compound & space group & method & remark & E$_{form}$ [eV/atom] \\
\hline
Rb$_5$LiO$_6$ & Imm2, orthorhombic & r2SCAN & - & -1.20 \\
B$_6$P$_2$AsSb$_3$ & P3m1, trigonal & AM05 & - & 0.17 \\
HfPtSi & F-43m, cubic & LDA & - & -1.04 \\
AlGaSe$_5$ & I-4, tetragonal & AM05 & - & -0.47 \\
Mo$_2$AlRh & Pmm2, orthorhombic & r2SCAN & - & -0.19 \\
Ta$_2$NbVS$_8$ & Pmm2, orthorhombic & HSE06+D3(BJ) & - & -1.25 \\
Mo$_2$Si & P-3m1, trigonal & LDA & - & -0.08 \\
InCu & P6$_3$/mmc, hexagonal & LDA & - & 0.01 \\
Mn5SbTe2 & I4/mmm & LDA & doubtful: it includes the strain energy of another functional's geometry & 0.18 \\
NaZnSeH & R-3m, rhombohedral & PBEsol+D3(BJ) & doubtful: it includes the strain energy of another functional's geometry & -0.55 \\
Hf$_2$VAu & P4/mmm, tetragonal & TPSS & - & -0.23 \\
SnSi6C & Pm & r2SCAN+rVV10 & - & 0.24 \\
ZrSnSe$_4$ & C2/m, monoclinic & HSE06 & doubtful: it includes the strain energy of another functional's geometry & -0.90 \\
Ga$_5$Al$_3$Sb$_2$As$_6$ & Amm2, orthorhombic & TPSS & doubtful: it includes the strain energy of another functional's geometry & -0.31 \\
Sr$_2$SbI & R-3m, rhombohedral & revTPSS & - & -1.45 \\
CaLa & P-6m2, hexagonal & r2SCAN & - & 0.08 \\
Au2WS4 & I-42m & SG4 & doubtful: it includes the strain energy of another functional's geometry & -0.17 \\
Ag2Au2SnPbO4 & C2 & SevenNet-l3i5 (machine-learned potential) & - & -0.54 \\
ZrTiPd$_2$Cu$_2$Al$_2$ & P-4m2, tetragonal & r2SCAN & - & -0.60 \\
Hf$_2$V$_2$CN$_3$ & P4/mmm, tetragonal & HSE06 & doubtful: it includes the strain energy of another functional's geometry & -1.35 \\
In$_4$NAs$_2$Sb & P3m1, trigonal & r2SCAN & - & -0.05 \\
InAl$_3$Sb$_2$As$_2$ & Cm, monoclinic & SOGGA & doubtful: it includes the strain energy of another functional's geometry & -0.11 \\
Ti$_3$Mo$_2$WB$_6$ & C2, monoclinic & HSE06 & - & -0.90 \\
Cd$_4$HgSSe$_4$ & R3m, rhombohedral & r2SCAN & - & -0.67 \\